Computed values

1. VPd4Ni3Ge4 [#115], aluminum-on-nickel substitution (Al(Ni)) (site 3 of 3), 1-in-12 replacement: GGA-PBEsol DOS near EF (about ±0.4 eV) 0.581 states/eV per atom, spin polarization near EF -4.84 %, largest local spin magnetic moment μ_spin 1.069 μ_B
2. NpAl3 [#221], zirconium-on-neptunium substitution (ZrNp), 1-in-8 replacement: HISS (remark: not the ground state) DOS near EF (about ±0.4 eV) 0.393 states/eV per atom, spin polarization near EF 14.06 %, total magnetic moment per cell 23.95 μ_B, largest local spin magnetic moment μ_spin 3.603 μ_B
3. Ba8Pd3Cu [#166], lithium-on-palladium substitution (LiPd), 1-in-6 replacement: SOGGA DOS near EF (about ±0.4 eV) 0.877 states/eV per atom
4. UCu2Ge2 [#139]: DFT-LDA DOS near EF (about ±0.4 eV) 1.482 states/eV per atom, spin polarization near EF 70.82 %, largest local spin magnetic moment μ_spin 2.091 μ_B [experiment: ordered moment 1.6 μB (ThCr2Si2 type, for U)]
5. U2RhC2 [#139], boron-on-carbon substitution (BC), 1-in-10 replacement: BEEF-vdW DOS near EF (about ±0.4 eV) 1.454 states/eV per atom, spin polarization near EF 61.84 %, total magnetic moment per cell 10.93 μ_B, largest local spin magnetic moment μ_spin 1.205 μ_B
6. ordered PtSe1.5Te0.5 [#12], chromium-on-platinum substitution (CrPt) (next to 5 Se and 1 Te), 1-in-12 replacement: r²SCAN DOS near EF (about ±0.4 eV) 0.193 states/eV per atom, spin polarization near EF 2.24 %, total magnetic moment per cell 2.945 μ_B, largest local spin magnetic moment μ_spin 3.005 μ_B
7. Ti5Co4Pd [P4/mmm], Ru substituting for Co (13-fold site), 1 in 16: GGA-PBEsol DOS near EF (about ±0.4 eV) 1.116 states/eV per atom, spin polarization near EF 12.63 %, largest local spin magnetic moment μ_spin 0.859 μ_B
8. Y3Te2S2 [P-1]: DFT-LDA DOS near EF (about ±0.4 eV) 0.261 states/eV per atom
9. Hf2Ti2Te5SSe2 [#1]: DFT-LDA DOS near EF (about ±0.4 eV) 0.409 states/eV per atom
10. LuCo3B2 [#191], scandium-on-lutetium substitution (ScLu), 1-in-6 replacement: HSE DOS near EF (about ±0.4 eV) 0.246 states/eV per atom
11. Ta4CrFe3 [#123], neutral tantalum vacancy (VTa) (next to 8 Fe), 32-atom supercell: r2SCAN+rVV10 DOS near EF (about ±0.4 eV) 0.770 states/eV per atom, spin polarization near EF 3.03 %, total magnetic moment per cell 16.33 μ_B, largest local spin magnetic moment μ_spin 2.244 μ_B
12. LaY5Bi6 [#12]: GGA-PBEsol DOS near EF (about ±0.4 eV) 0.180 states/eV per atom, polycrystalline shear modulus in the Voigt-Reuss-Hill approximation 31.65 GPa, Young's modulus (Voigt–Reuss–Hill average) 80.35 GPa, Voigt-Reuss-Hill Poisson ratio ν_VRH 0.269, longitudinal sound velocity vl (polycrystalline) 3.505 km s⁻¹, isotropic aggregate VS 1.970 km s⁻¹
13. D019 Ni3In, gold-on-indium substitution (AuIn), 1-in-6 replacement: BEEF-vdW DOS near EF (about ±0.4 eV) 1.201 states/eV per atom, spin polarization near EF -27.55 %, total magnetic moment per cell 4.007 μ_B, largest local spin magnetic moment μ_spin 0.255 μ_B
14. WC-type NbN [P-6m2]: optB88-vdW DOS near EF (about ±0.4 eV) 0.159 states/eV per atom
15. MgScAu2 [#225], neutral magnesium-on-gold antisite (MgAu), 64-atom supercell: HSE DOS near EF (about ±0.4 eV) 0.435 states/eV per atom
16. copper germanium telluride [#9], neutral hydrogen interstitial defect (H(i)), 36-atom supercell: GGA-PBEsol DOS near EF (about ±0.4 eV) 0.278 states/eV per atom
17. SrNiSi2 [#166]: r2SCAN+SOC DOS near EF (about ±0.4 eV) 0.334 states/eV per atom
18. ordered FeGa0.25Al0.75 [#47], zinc-on-iron substitution (ZnFe) (next to 6 Al and 2 Ga), dopant: Zn, 25%: WC DOS near EF (about ±0.4 eV) 0.893 states/eV per atom, spin polarization near EF -9.43 %, total magnetic moment per cell 0.398 μ_B, largest local spin magnetic moment μ_spin 0.338 μ_B
19. Nb3W6Ta2Mo [#71]: HSE DOS near EF (about ±0.4 eV) 0.511 states/eV per atom, ΔH_mix relative to NbW2Mo (Immm) and NbW2Ta (Immm) -4.646 meV/atom
20. Ba2Ca4Bi3F2 [#139], neutral bismuth vacancy (VBi) (9-fold site), 33-atom supercell: r²SCAN DOS near EF (about ±0.4 eV) 0.558 states/eV per atom
21. MgRuCoSi [F-43m]: GGA-PBEsol DOS near EF (about ±0.4 eV) 0.674 states/eV per atom
22. D022 NbAl3 [I4/mmm], Be substituting for Al (site 1 of 2), 16.7% Be: GGA-PBEsol DOS near EF (about ±0.4 eV) 0.321 states/eV per atom
23. Zr5AlPb2 [#15], germanium-on-aluminum substitution (GeAl), 1-in-4 replacement: HSE DOS near EF (about ±0.4 eV) 0.672 states/eV per atom
24. Pd7InGe2 [Fmmm]: r²SCAN DOS near EF (about ±0.4 eV) 0.292 states/eV per atom